DFT results

Q: What does HSE06 hybrid DFT give for a neutral La antisite on the Au site (LaAu) in La2AuGe in P4/mmm (32 atoms per supercell, pure elements as reference) (remark: doubtful: it includes the strain energy of another functional's geometry)?
A: The defect formation enthalpy ΔH_f is 2.54 eV.

Q: What does HSE06 hybrid DFT give for a (100)-oriented film of CoZnSn (~10 Å thick, indexed on the ordered crystal's axes, outermost Co replaced by Mn) (remark: doubtful: the cells may be in different spin or electronic states, so their differences needn't come from the stated change)?
A: The D(E) averaged from about 0.2 eV below to about 0.2 eV above E_F is 0.244 states/eV per atom.